First-principles data

With r²SCAN+rVV10, we obtain for the reaction OH(surface) + HF(g) → F(surface) + H2O(g) on GaN(101̄0) terminated by one OH per top Ga and one H per top N, after OH→F substitution of 4.1 per nm² (lateral cell area of 0.99 nm²) (remark: not checked against measurements) an average reaction energy from zero to this coverage of -0.26 eV and a coverage-averaged reaction energy, 2.0 nm⁻² → this coverage of -0.26 eV.